Calculated properties

In-for-Ga substitution at the (10-10) 180° domain wall of wurtzite-structure GaN, the zigzag inversion boundary IDB*, charge 0, one defect per 99 Å² of wall, wall moving held flat by HSE06 on r2SCAN+rVV10 geometries (remark: not checked against measurements) -> barrier for the wall to step through the defect (easier direction) 3.567 eV, barrier for the wall to step through the defect (harder direction) 3.633 eV, highest overall climb for the wall to pass the defect (easier direction) 3.663 eV, highest overall climb for the wall to pass the defect (harder direction) 3.670 eV, barrier for the same area of wall without the defect 3.425 eV
Te in place of Hf at the 180° domain wall on (010) in polar orthorhombic (Pca21) Hf0.5Zr0.5O2, with the tetragonal pattern reversed and the polar layers in register, which is locally Pbca, cations ordered in planes that alternate along c, charge 0, defect at (0, 0, 0) of the non-polar parent's cell, one defect per 53 Å² of wall, wall moving with oxygen crossing the cation plane by HSE06 on r2SCAN+rVV10 geometries (remark: not checked against measurements) -> barrier for the wall to step through the defect (easier direction) 0.888 eV, barrier for the wall to step through the defect (harder direction) 1.035 eV, highest overall climb for the wall to pass the defect (easier direction) 0.998 eV, highest overall climb for the wall to pass the defect (harder direction) 1.035 eV, barrier for the same area of wall without the defect 0.849 eV
polar orthorhombic Pca2₁ HfO2 with an O vacancy at the 180° domain wall on (010), with the tetragonal pattern reversed and the polar layers in register, which is locally Pbca, charge +2, defect at (0.25, 0.75, 0.25) of the non-polar parent's cell, 3-fold O site, one defect per 53 Å² of wall, wall moving with oxygen staying in its cation tetrahedron by HSE06 on r2SCAN+rVV10 geometries (remark: not checked against measurements; the top may be too high, as the path runs back on itself; uncorrected for its images' field, which can attract the wall) -> barrier for the wall to step through the defect (easier direction) 0.549 eV, barrier for the wall to step through the defect (harder direction) 0.622 eV, highest overall climb for the wall to pass the defect (easier direction) 1.982 eV, highest overall climb for the wall to pass the defect (harder direction) 1.983 eV
Ta replacing a host Li atom at the 180° domain wall lying in the (11-20) plane of ferroelectric LiTaO3 (R3c), the Y wall, charge +4, defect at (0.25, 0.25, 0.25) of the non-polar parent's rhombohedral cell, one defect per 81 Å² of wall by PBEsol on r2SCAN+rVV10 geometries (remark: not checked against measurements; the periodic cell distorts the wall's potential step; uncorrected for its images' field, which can attract the wall) -> barrier for the wall to step through the defect (easier direction) 1.105 eV, barrier for the wall to step through the defect (harder direction) 1.123 eV, highest overall climb for the wall to pass the defect (easier direction) 1.134 eV, highest overall climb for the wall to pass the defect (harder direction) 1.167 eV
substitutional N on the O site at the 180° domain wall lying in the (100) plane of tetragonal PbTiO3, with a and b clamped to SrTiO3, charge -1, defect at (0.5, 0.5, 0) of the non-polar parent's cell, one defect per 65 Å² of wall, wall moving held flat by r2SCAN on r2SCAN+rVV10 geometries (remark: not checked against measurements; uncorrected for its images' field, which can attract the wall) -> barrier for the wall to step through the defect (easier direction) 0.244 eV, barrier for the wall to step through the defect (harder direction) 0.244 eV, highest overall climb for the wall to pass the defect (easier direction) 0.482 eV, highest overall climb for the wall to pass the defect (harder direction) 0.483 eV
Zr dopant on the Hf site at the 180° (010) domain wall in orthorhombic Pca2_1 Hf0.5Zr0.5O2, with the tetragonal pattern reversed and the polar layers in register, which is locally Pbca, cations ordered in planes that alternate along c, at +1% biaxial strain across the polar axis, charge 0, defect at (0, 0, 0) of the non-polar parent's cell, one defect per 53 Å² of wall, wall moving with oxygen crossing the cation plane by r2SCAN on r2SCAN+rVV10 geometries (remark: not checked against measurements) -> barrier for the wall to step through the defect (easier direction) 0.820 eV, barrier for the wall to step through the defect (harder direction) 0.826 eV, highest overall climb for the wall to pass the defect (easier direction) 0.824 eV, highest overall climb for the wall to pass the defect (harder direction) 0.826 eV, barrier for the same area of wall without the defect 0.820 eV
Si in place of Ga at the 180° domain wall on (21-30) in wurtzite GaN, an IDB* with a kink every 2½ cells, whose step moves those kinks, charge +1, one defect per 87 Å² of wall by HSE06 on r2SCAN+rVV10 geometries (remark: not checked against measurements; uncorrected for its images' field, which can attract the wall) -> barrier for the wall to step through the defect (easier direction) 1.687 eV, barrier for the wall to step through the defect (harder direction) 1.688 eV, highest overall climb for the wall to pass the defect (easier direction) 1.687 eV, highest overall climb for the wall to pass the defect (harder direction) 1.737 eV
Si in place of Al at the 180° domain wall on (10-10) in wurtzite AlN, the zigzag inversion boundary IDB*, at -2% biaxial strain across the polar axis, charge +1, one defect per 92 Å² of wall, wall moving held flat by HSE06 on r2SCAN+rVV10 geometries (remark: not checked against measurements; uncorrected for its images' field, which can attract the wall) -> barrier for the wall to step through the defect (easier direction) 4.246 eV, barrier for the wall to step through the defect (harder direction) 4.370 eV, highest overall climb for the wall to pass the defect (easier direction) 4.258 eV, highest overall climb for the wall to pass the defect (harder direction) 4.370 eV
Gd-for-Al substitution at the (21-30) 180° domain wall of wurtzite-structure AlN, an IDB* with a kink every 2½ cells, whose step moves those kinks, charge 0, one defect per 82 Å² of wall by r2SCAN on r2SCAN+rVV10 geometries (remark: not checked against measurements) -> barrier for the wall to step through the defect (easier direction) 0.802 eV, barrier for the wall to step through the defect (harder direction) 0.840 eV, highest overall climb for the wall to pass the defect (easier direction) 1.179 eV, highest overall climb for the wall to pass the defect (harder direction) 1.207 eV, barrier for the same area of wall without the defect 1.027 eV
B in place of Al at the 180° domain wall on (10-10) in wurtzite AlN, the zigzag inversion boundary IDB*, at +2% biaxial strain across the polar axis, charge 0, one defect per 93 Å² of wall, wall moving held flat by r2SCAN on r2SCAN+rVV10 geometries (remark: not checked against measurements) -> barrier for the wall to step through the defect (easier direction) 2.375 eV, barrier for the wall to step through the defect (harder direction) 2.402 eV, highest overall climb for the wall to pass the defect (easier direction) 2.639 eV, highest overall climb for the wall to pass the defect (harder direction) 2.639 eV, barrier for the same area of wall without the defect 2.541 eV
B substituting for Al paired with O substituting for N at the 180° domain wall on (10-10) in wurtzite AlN, the zigzag inversion boundary IDB*, charge +1, defect at (0.333, 0.667, 0) and (0.333, 0.667, -0.5) of the non-polar parent's cell, one defect per 93 Å² of wall, wall moving held flat by r2SCAN+rVV10 (remark: not checked against measurements; uncorrected for its images' field, which can attract the wall) -> barrier for the wall to step through the defect (easier direction) 2.078 eV, barrier for the wall to step through the defect (harder direction) 2.317 eV, highest overall climb for the wall to pass the defect (easier direction) 3.109 eV, highest overall climb for the wall to pass the defect (harder direction) 3.705 eV
Y dopant on the Hf site at the 180° (100) domain wall in orthorhombic Pca2_1 Hf0.5Zr0.5O2, with the tetragonal pattern reversed and the polar layers in register, cations ordered in planes that alternate along c, charge -1, defect at (0, 0, 0) of the non-polar parent's cell, one defect per 51 Å² of wall, wall moving with oxygen crossing the cation plane by r2SCAN+rVV10 (remark: not checked against measurements; uncorrected for its images' field, which can attract the wall) -> barrier for the wall to step through the defect (easier direction) 0.018 eV, barrier for the wall to step through the defect (harder direction) 0.170 eV, highest overall climb for the wall to pass the defect (easier direction) 0.261 eV, highest overall climb for the wall to pass the defect (harder direction) 0.261 eV
Fe-for-Al substitution at the (11-20) 180° domain wall of wurtzite-structure AlN, the armchair inversion boundary, charge 0, one defect per 107 Å² of wall, wall moving held flat by r2SCAN+rVV10 (remark: not checked against measurements) -> barrier for the wall to step through the defect (easier direction) 1.962 eV, barrier for the wall to step through the defect (harder direction) 1.962 eV, highest overall climb for the wall to pass the defect (easier direction) 2.130 eV, highest overall climb for the wall to pass the defect (harder direction) 2.130 eV, barrier for the same area of wall without the defect 2.042 eV
Si dopant on the Hf site at the 180° (010) domain wall in orthorhombic Pca2_1 Hf0.5Zr0.5O2, with the tetragonal pattern kept and the polar layers in register, cations ordered in planes that alternate along c, at -2% biaxial strain across the polar axis, charge 0, defect at (0, 0, 0) of the non-polar parent's cell, one defect per 53 Å² of wall, wall moving with oxygen staying in its cation tetrahedron by HSE06 on r2SCAN+rVV10 geometries (remark: not checked against measurements; the wall slides freely from some places; corrected for a drift in the clean cell's energy) -> barrier for the wall to step through the defect (easier direction) 0.133 eV, barrier for the wall to step through the defect (harder direction) 0.536 eV, highest overall climb for the wall to pass the defect (easier direction) 0.887 eV, highest overall climb for the wall to pass the defect (harder direction) 0.892 eV
Mg-for-Al substitution at the (21-30) 180° domain wall of wurtzite-structure AlN, an IDB* with a kink every 2½ cells, whose step moves those kinks, charge -1, one defect per 82 Å² of wall by LDA on r2SCAN+rVV10 geometries (remark: not checked against measurements; uncorrected for its images' field, which can attract the wall) -> barrier for the wall to step through the defect (easier direction) 0.859 eV, barrier for the wall to step through the defect (harder direction) 0.867 eV, highest overall climb for the wall to pass the defect (easier direction) 1.072 eV, highest overall climb for the wall to pass the defect (harder direction) 1.139 eV
Ta dopant on the Hf site at the 180° (100) domain wall in orthorhombic Pca2_1 Hf0.5Zr0.5O2, with the tetragonal pattern reversed and the polar layers in register, cations ordered in planes that alternate along c, charge +1, defect at (0, 0, 0) of the non-polar parent's cell, one defect per 51 Å² of wall, wall moving with oxygen crossing the cation plane by r2SCAN on r2SCAN+rVV10 geometries (remark: not checked against measurements; uncorrected for its images' field, which can attract the wall) -> barrier for the wall to step through the defect (easier direction) 0.168 eV, barrier for the wall to step through the defect (harder direction) 0.234 eV, highest overall climb for the wall to pass the defect (easier direction) 0.191 eV, highest overall climb for the wall to pass the defect (harder direction) 0.234 eV
Lu-for-Al substitution at the (21-30) 180° domain wall of wurtzite-structure AlN, an IDB* with a kink every 2½ cells, whose step moves those kinks, charge 0, one defect per 82 Å² of wall by PBEsol on r2SCAN+rVV10 geometries (remark: not checked against measurements) -> barrier for the wall to step through the defect (easier direction) 0.750 eV, barrier for the wall to step through the defect (harder direction) 0.772 eV, highest overall climb for the wall to pass the defect (easier direction) 1.038 eV, highest overall climb for the wall to pass the defect (harder direction) 1.064 eV, barrier for the same area of wall without the defect 0.940 eV
N dopant on the O site at the 180° (010) domain wall in orthorhombic Pca2_1 HfO2, with the tetragonal pattern reversed and the polar layers in register, which is locally Pbca, charge -1, defect at (0.25, 0.25, 0.25) of the non-polar parent's cell, 4-fold O site, one defect per 53 Å² of wall, wall moving with oxygen crossing the cation plane by LDA on r2SCAN+rVV10 geometries (remark: not checked against measurements; uncorrected for its images' field, which can attract the wall) -> barrier for the wall to step through the defect (easier direction) 0.865 eV, barrier for the wall to step through the defect (harder direction) 0.879 eV, highest overall climb for the wall to pass the defect (easier direction) 0.943 eV, highest overall climb for the wall to pass the defect (harder direction) 0.948 eV
Ta in place of Hf paired with N in place of O at the 180° domain wall on (010) in polar orthorhombic (Pca21) Hf0.5Zr0.5O2, with the tetragonal pattern reversed and the polar layers in register, which is locally Pbca, cations ordered in planes that alternate along c, charge 0, defect at (0, 0, 0) and (0.25, -0.25, -0.25) of the non-polar parent's cell, 3-fold O site, one defect per 53 Å² of wall, wall moving with oxygen crossing the cation plane by LDA on r2SCAN+rVV10 geometries (remark: not checked against measurements) -> barrier for the wall to step through the defect (easier direction) 0.749 eV, barrier for the wall to step through the defect (harder direction) 1.018 eV, highest overall climb for the wall to pass the defect (easier direction) 0.772 eV, highest overall climb for the wall to pass the defect (harder direction) 1.096 eV, barrier for the same area of wall without the defect 0.766 eV
Sr_Hf–V_O complex at the 180° (010) domain wall in orthorhombic Pca2_1 HfO2, with the tetragonal pattern kept and the polar layers in register, charge 0, defect at (0, 0, 0) and (0.25, -0.25, 0.25) of the non-polar parent's cell, 3-fold O site, one defect per 53 Å² of wall, wall moving with oxygen staying in its cation tetrahedron by HSE06 on r2SCAN+rVV10 geometries (remark: not checked against measurements; the defect partly reverses its neighbours; the defect changes its form as the wall passes; a layer can be half reversed, so the wall's places are only nominal; an upper bound) -> barrier for the wall to step through the defect (easier direction) 0.025 eV, barrier for the wall to step through the defect (harder direction) 1.741 eV, highest overall climb for the wall to pass the defect (easier direction) 0.890 eV, highest overall climb for the wall to pass the defect (harder direction) 1.879 eV
Cr in place of Al at the 180° domain wall on (21-30) in wurtzite AlN, an IDB* with a kink every 2½ cells, whose step moves those kinks, charge 0, one defect per 82 Å² of wall by PBEsol on r2SCAN+rVV10 geometries (remark: not checked against measurements) -> barrier for the wall to step through the defect (easier direction) 0.787 eV, barrier for the wall to step through the defect (harder direction) 0.798 eV, highest overall climb for the wall to pass the defect (easier direction) 1.169 eV, highest overall climb for the wall to pass the defect (harder direction) 1.194 eV, barrier for the same area of wall without the defect 0.940 eV
Zn-for-Ga substitution at the (10-10) 180° domain wall of wurtzite-structure GaN, the zigzag inversion boundary IDB*, charge -1, one defect per 99 Å² of wall, wall moving held flat by r2SCAN on r2SCAN+rVV10 geometries (remark: not checked against measurements; uncorrected for its images' field, which can attract the wall) -> barrier for the wall to step through the defect (easier direction) 3.392 eV, barrier for the wall to step through the defect (harder direction) 3.576 eV, highest overall climb for the wall to pass the defect (easier direction) 3.549 eV, highest overall climb for the wall to pass the defect (harder direction) 3.576 eV
Y-for-Al substitution at the (10-10) 180° domain wall of wurtzite-structure AlN, the zigzag inversion boundary IDB*, at -2% biaxial strain across the polar axis, charge 0, one defect per 92 Å² of wall, wall moving held flat by LDA on r2SCAN+rVV10 geometries (remark: not checked against measurements) -> barrier for the wall to step through the defect (easier direction) 3.930 eV, barrier for the wall to step through the defect (harder direction) 3.980 eV, highest overall climb for the wall to pass the defect (easier direction) 4.038 eV, highest overall climb for the wall to pass the defect (harder direction) 4.079 eV, barrier for the same area of wall without the defect 3.702 eV
Al-for-Ga substitution at the (21-30) 180° domain wall of wurtzite-structure GaN, an IDB* with a kink every 2½ cells, whose step moves those kinks, charge 0, one defect per 87 Å² of wall by HSE06 on r2SCAN+rVV10 geometries (remark: not checked against measurements) -> barrier for the wall to step through the defect (easier direction) 1.266 eV, barrier for the wall to step through the defect (harder direction) 1.266 eV, highest overall climb for the wall to pass the defect (easier direction) 1.266 eV, highest overall climb for the wall to pass the defect (harder direction) 1.266 eV, barrier for the same area of wall without the defect 1.137 eV